Computed values

- CdK4AsP (R3m), on the lattice of K4ZnAsP: HSE06@PBE calculated energy gap 1.4 eV